Computed values

crystal, symmetry, case, theory, remark, result, measured
TiTaW₂N₄, "P3m1, trigonal", at 4.5 GPa, DFT-PBE, -, density of states within about 0.2 eV of the Fermi level 0.500 states/eV per atom, -
cubic AlAs, -, -, DFT-PBEsol, -, energy of formation -0.4 eV/atom, "formation enthalpy -116.3 kJ/mol (zincblende, 300 K)"
NaSmS₂, "P4/mmm, tetragonal", -, DFT-PBE, -, lattice constant a 4.093 Å; lattice constant c 5.584 Å; density 4.216 g/cm³; mean distance to the nearest neighbour 2.792 Å; shortest distance from Na to its first shell of neighbours 2.792 Å; longest distance from Na to its first shell of neighbours 2.894 Å, -
CaPb3, Pm-3m, -, vdW-DF-cx, without LO-TO splitting, top optical phonon 154 cm-1, -
M'-YTaO4, P2/c, -0.8% biaxial strain in the (001) plane, DFT-PBE, -, longest distance from Ta to its first shell of neighbours 2.221 Å; strain normal to the (001) plane 0.527 %, -
ZnSnPAs, "I2₁2₁2₁, orthorhombic", -, DFT-PBEsol, -, calculated smallest direct gap 0.203 eV, -
MgZn3O4, I-42m, +2.4% biaxial strain in the (001) plane, rigid-ion Morse (force field), -, "energy relative to the unstrained cell 2.634 meV/atom; mean in-plane stress, positive in tension 1.386 GPa", -
CdZnO₂, "P3m1, trigonal", -, DFT-r2SCAN, -, energy relative to the Cm (form 1) structure 18.03 meV/atom, -
Ba₂AlTaO₆, "P4/mmm, tetragonal", on the lattice of Sr2AlTaO6, HSE06@PBE, -, calculated band gap 2.7 eV, -
alpha-Ga₂O₃, "R3̄c, rhombohedral", +1.5% uniaxial strain along [1-100], DFT (LDA), doubtful, hole mass (harmonic mean over directions) 1.391 m_e, -
Na₂FeC₂O₆, "R3̄, rhombohedral", -, PBE+U, -, net moment 0.0 μB/atom, -
CdSc₂O₄, "Fd3̄m, cubic", -, WC, doubtful, hole mass (harmonic mean over directions) 0.870 m_e, -
ZrHf3O8, Pmmm, -, DFT (LDA), -, calculated band gap 3.6 eV, -
TaAs, "I4₁md, tetragonal", -, DFT-PBEsol, -, energy of formation -0.6 eV/atom, -
rock-salt KF, -, at 5 GPa, rSCAN, doubtful, hole mass (harmonic mean over directions) 2.526 m_e, -
RuNiAl₂, "P4/mmm, tetragonal", +2.4% uniaxial strain along [001], DFT (LDA), -, lattice constant a 2.928 Å; lattice constant c 5.759 Å; density 7.190 g/cm³; mean distance to the nearest neighbour 2.517 Å; shortest distance from Ni to its first shell of neighbours 2.513 Å; longest distance from Ni to its first shell of neighbours 2.928 Å, -
MgCd₂HgS₄, "P3m1, trigonal", -, PET-OMat-S (machine-learned potential), -, volume 26 Å³/atom, -
Ag₂TaNbO₆, "R3̄, rhombohedral", -, MACE-MPA-0 (machine-learned potential), without LO-TO splitting, top optical phonon 868 cm-1, -
InSbNP, "P3m1, trigonal", -1% biaxial strain in the (0001) plane, PBE+D3(BJ), -, volume 22 Å³/atom, -
TaSi₂CGe₂, "P3m1, trigonal", -3% biaxial strain in the (0001) plane, DFT-PBE, -, lattice constant a 3.432 Å; lattice constant c 20.27 Å; density 6.336 g/cm³; mean distance to the nearest neighbour 2.162 Å; shortest distance from C to its first shell of neighbours 1.927 Å; longest distance from C to its first shell of neighbours 2.057 Å, -
CoCu, "P6₃/mmc, hexagonal", -, MEAM (force field), -, elastic constant C44 57.58 GPa; Poisson's ratio (Hill average) 0.345; longitudinal speed of sound in a polycrystal 5.729 km/s; transverse speed of sound in a polycrystal 2.784 km/s; elastic Debye temperature 411.3 K, -
NaLaAsI, "P4/mmm, tetragonal", -, PBE+D3, -, energy of formation -1.4 eV/atom, -
Sc₂Ru₃Cu₃C₂, "Pmmm, orthorhombic", -, PET-MAD-S 1.6 (machine-learned potential), without LO-TO splitting, top optical phonon 667 cm-1, -
AlInGa₄P₄As₂, "Cm, monoclinic", +2% biaxial strain in the (100) plane, DFT-HSE06, -, calculated band gap 1.7 eV, -